Task: estimate the HSE06 result for Nb,N-codoped polar orthorhombic ZrO<sub>2</sub> (Pca2₁) with Nb on 12.5% of cation sites and N on 6.25% of anion sites (unstressed, one Zr<sub>28</sub>Nb<sub>4</sub>O<sub>60</sub>N<sub>4</sub> special quasi-random structure, single-domain, long axis labelled 1, positive 3 along the polarization relative to the fluorite parent phase) (remark: not checked against measurements).
Answer: piezoelectric coefficient d<sub>33</sub> -1.0 pm/V, piezoelectric coefficient d<sub>31</sub> -6.5 pm/V, piezoelectric coefficient d<sub>32</sub> -2.9 pm/V, piezoelectric coefficient d<sub>15</sub> -5.7 pm/V, piezoelectric coefficient d<sub>24</sub> 8.7 pm/V and film piezoelectric modulus d33,f under substrate clamping, along c -3.45 pm/V

Task: estimate the ωB97M-V//r2SCAN+rVV10 result for the reaction H(g) + SiH3* → SiH2* + H2(g) (abstraction by a radical) at a surface Si atom at a step's edge on H-covered 4H-SiC(000-1) with bilayer steps, apart from the reacting sites (neighbouring Si site occupied by H, cell area 2.62 nm²) (remark: not checked against measurements).
Answer: energy change on going from the separated reactants to the separated products -0.71 eV, energy of the adsorbed products relative to the separated reactants, before desorption -0.75 eV and desorption energy E<sub>des</sub> (gaseous product) 0.04 eV

Task: estimate the r2SCAN molecular dynamics result for one impact of a neutral 15 eV He atom on clean (100)-oriented tungsten surface (projectile launched perpendicular to the surface, aimed to miss top-layer tungsten by 0.70 Å and tungsten 1.5 Å deep by 1.57 Å, 0 K substrate, depths taken from the highest host atom, negative above it) (remark: one trajectory, not a mean).
Answer: depth of the impinging particle after 0.5 fs of simulation time -3.42 Å, depth of the impinging particle after 2.9 fs of simulation time -2.77 Å, depth of the impinging particle after 5.3 fs of simulation time -2.12 Å, depth of the impinging particle after 7.8 fs of simulation time -1.47 Å, depth of the impinging particle after 11.1 fs of simulation time -0.83 Å and depth of the impinging particle after 14 fs of simulation time -0.78 Å

Q: What does PBEsol ΔSCF on r2SCAN+rVV10 geometries give for an O atom (bonded to O, and to N of the surface) of intact adsorbed O3 on a-Si<sub>3</sub>N<sub>4</sub> with 4.3 NH<sub>2</sub>/nm² and 4.3 NH/nm² (at a coverage of 0.86/nm²) (remark: its lab check passed, but had no case like this; one small patch, and a learned potential made the glass; the surface is metastable, as it has a lower form; at best metastable, as a reacted form is lower; less sure, as electrons probably drifted into a level that the hole pulls down)?
A: The E<sub>B</sub>(O 1s) (adsorbate-free surface E<sub>vac</sub> = 0, calibrated to one experimental line) is 537.37 eV.

Q: What does harmonic transition-state theory on optB88-vdW//rev-vdW-DF2 give for COOH(a) → CO(a) + OH(a), RhAl(110), Al/Rh termination (remark: the same calculation in rev-vdW-DF2 missed its lab check on barriers; the saddle is mainly another motion than the bond's breaking)?
A: The log10(k<sub>1</sub>/s⁻¹), forward step, T = 200 °C is 7.8, the log10(k<sub>1</sub>/s⁻¹), forward step, T = 300 °C is 8.8, the log10(k<sub>1</sub>/s⁻¹), forward step, T = 400 °C is 9.5 and the log10 of the reverse rate constant in s⁻¹ at 300 °C, per site at unit coverages is -1.0.

Task: estimate the HSE06 result for Si<sub>Al</sub> in zincblende AlAs [F-43m] (q = +1).
Answer: isotropic on-site force constant of Si 12.8 eV/Å²

Q: What does DD-r2SCAN give for Fe<sub>Si</sub> in zincblende Si<sub>0.5</sub>Ge<sub>0.5</sub> [F-43m] (ordered alloy, total magnetic moment 5 μB for q = -1 and 4 μB for q = -2) (remark: such values missed their lab check)?
A: The photoluminescence linewidth at 0 K for recombination of a valence-band hole with the defect in charge state -2 is 0.07 eV.

Task: estimate the r2SCAN result for the IDB* configuration of the (10-10) inversion domain boundary in hexagonal AlN [P6<sub>3</sub>mc] (at a hole carrier density n<sub>h</sub> of 2×10^20 cm^-3) (remark: not checked against measurements).
Answer: fault energy per unit area 242 mJ/m²

Task: estimate the transition-state theory on r2SCAN+rVV10 result for the reaction HfCp(NMe2)3 → Hf(C5H5)(NMe2)2* + NMe2* (HfCp(NMe2)3 = (cyclopentadienyl)tris(dimethylamido)hafnium) on (0001) surface of ruthenium with all fcc hollow sites occupied by hydrogen atoms (1.01 nm² supercell, gas pressure 10 Pa) (remark: this method missed its lab check on sticking probabilities; a lower path may exist; a lower, reacted state exists; another reaction may be faster; crowded by its periodic images; with estimated vibrations).
Answer: log10 of the prefactor of the reaction from the adsorbed state in s⁻¹ at 250 °C 13.3 and log10 k<sub>fwd</sub> (k<sub>fwd</sub> in s⁻¹, adsorbed reactant) at 250 °C -6.4

Task: estimate the LAK + Boltzmann transport with a constant mean free path result for inverse perovskite InSc<sub>3</sub>C (r2SCAN-optimized geometry) (remark: the same calculation in r2SCAN missed its lab check; its Fermi surface is small, so slight doping could change this greatly).
Answer: weak-field ordinary Hall coefficient at 295 K -124 ×10⁻¹⁰ m³/C

Task: estimate the RPBE//r2SCAN+rVV10 result for the reaction SiMe2(NMe2)2 → C6H17N2Si* + H* (by C-H scission, on the surface's metal atoms; SiMe2(NMe2)2 = bis(dimethylamino)dimethylsilane) on bare TiN(100) slab (slab cell with a surface area of 1.16 nm²) (remark: not checked against measurements).
Answer: reaction energy from the separated reactants to the adsorbed products 1.52 eV

Task: estimate the r2SCAN ΔSCF on r2SCAN+rVV10 geometries result for an F atom (in a molecule with no bond to the surface; bonded to C; one of 3 alike) of intact adsorbed CF3COOH on α-cristobalite SiO2(101) with 4.9 single silanols per nm² (coverage 0.61 per nm²) (remark: its lab check passed, but had no case like this).
Answer: E<sub>B</sub>(F 1s) (adsorbate-free surface E<sub>vac</sub> = 0, calibrated to one experimental line) 694.18 eV

Q: What does LAK on r2SCAN geometries give for an O atom (bonded to 3 In and 1 Ga; 2.95 Å from the defect) at interstitial H (charge +1; as a hydroxyl; nearest metals Ga at 2.5 Å, In at 2.6 Å, In at 2.8 Å, Zn at 2.8 Å and Ga at 2.8 Å) in InGaZnO<sub>4</sub> in the amorphous phase (remark: such values missed their lab check; a learned potential made the glass; the sign means little, as η is near 1)?
A: The oxygen-17 quadrupolar coupling C_Q is -4.02 MHz.

Q: What does LAK on r2SCAN geometries give for an O atom (bonded to 2 In and 1 Zn; 3.81 Å from the defect) at interstitial H (charge -1; as a hydroxyl; nearest metals Zn at 2.3 Å, Ga at 2.5 Å, Zn at 2.6 Å, In at 2.8 Å and Zn at 2.9 Å) in amorphous InGaZnO_x (In/Ga/Zn molar ratio 4/2/3) (remark: such values missed their lab check; a learned potential made the glass; it may ionize in a larger cell; metals trap two of the electrons, and in HSE06 such forms are almost never as stable as charge +1; includes a lasting rearrangement of the glass)?
A: The oxygen-17 quadrupolar coupling C_Q is 3.69 MHz.

Task: estimate the r2SCAN+rVV10 result for a bilayer of MoSSe (S-Mo-Se from the bottom) on MoSe2 with its upper layer shifted 5/12 of the cell's long diagonal from AbA AbA stacking (sites lettered from the bottom, anions in capitals, strained to a common lattice, AbA BcB is at 1/3) (remark: not checked against measurements).
Answer: stacking energy relative to AbA BcB 9.88 meV per unit cell, interlayer distance between facing atomic planes 3.208 Å and potential step ΔV (upper minus lower vacuum) 605.2 mV

Task: estimate the r2SCAN result for Na<sub>i</sub> in cubic CaF<sub>2</sub> [Fm-3m].
Answer: QTAIM charge of the Na atom with the defect in the +1 charge state 0.88 e

Task: estimate the r2SCAN+rVV10//rev-vdW-DF2 result for CH<sub>3</sub>CCH* ⟶ CH<sub>3</sub>CC* + H* at the Si-terminated (011) facet of IrSi (lattice constants b < a < c) (remark: not checked against measurements).
Answer: reaction energy for separately adsorbed reactants and products 0.38 eV

Q: What does HSE06 give for NaAuGe [Imm2] (r2SCAN structure, axes a < b < c)?
A: The ρλ along the a axis at constant λ is 13.2 ×10⁻¹⁶ Ω m², the ρ₀λ product along b (constant mean free path approximation) is 36.6 ×10⁻¹⁶ Ω m², the product of bulk resistivity and electron mean free path for current along c, with constant mean free path is 18.9 ×10⁻¹⁶ Ω m² and the resistivity-mean free path product ρλ in the constant-λ approximation (from the orientationally averaged conductivity) is 19.2 ×10⁻¹⁶ Ω m².

Q: What does HSE06 give for a nearest-neighbor N<sub>Si</sub>–Au<sub>Si</sub> pair in c-Si (charge +1, spin 1/2, about C1 symmetry, nucleus: Si with 4 Si at 2.35 to 2.39 Å, 5.97 Å from the atom with the most spin) (remark: the isotropic part lacks core polarization)?
A: The isotropic part of the ²⁹Si hyperfine tensor is -11.7 MHz and the silicon-29 dipolar hyperfine coupling constant (A∥ − A<sub>iso</sub>)/2 is -3.06 MHz.

Q: What does HSE06 on r2SCAN geometries give for a Ga atom (bonded to 4 O at 1.82 to 1.85 Å) in amorphous InGaZnO_x (In/Ga/Zn molar ratio 1/2/1) (non-defective cell, melt-quench realization 3) (remark: such values missed their lab check; a learned potential made the glass)?
A: The ⁷¹Ga quadrupole coupling C_Q (eQV_zz/h) is -12.8 MHz.

Q: What does HSE06 on r2SCAN+rVV10 geometries give for an M-phase (P21/c) ZrO<sub>2</sub> (010) film with 6 layers of metal ions and vacuum on both sides (after in-plane lattice relaxation, areas referred to the as-cut slab, bare surfaces) (remark: this method missed its lab check; the k-mesh can miss a band edge)?
A: The ionization energy from the bulk VBM averaged over both surfaces is 8.80 eV.

Task: estimate the HSE06 (partly with r2SCAN force constants) + T-matrix and Boltzmann transport result for Sb<sub>In</sub> in zincblende InAs (N<sub>defect</sub> = 1e20 cm^-3, charge state +2, free-carrier scattering omitted) (remark: the same calculation in r2SCAN missed its lab check on dopants that give free carriers; the defect's scattering is probably a little low).
Answer: k<sub>L</sub> (T = 200 K) 33.6 W/m-K, k<sub>L</sub> (T = 400 K) 16.2 W/m-K and k<sub>L</sub> (T = 600 K) 10.3 W/m-K

Task: estimate the r2SCAN-D4//ωB97X-D3(BJ) result for the gas-phase dissociation MgH(vinyl) → MgH + C2H3 (remark: not checked against measurements).
Answer: BDE at 0 K 2.76 eV

Task: estimate the PBE0-D3(BJ)/SMD//B3LYP-D4 with no outer waters and a literature proton hydration energy result for the aqueous half-reaction [Fe(OH)3(H2O)3] + e⁻ ⇌ [Fe(OH)3(H2O)]⁻ + 2 H2O (remark: the same calculation in ωB97M-V/SMD missed its lab check; the method's mean absolute error on like measurements is 0.38 V).
Answer: standard reduction potential vs. SHE -0.21 V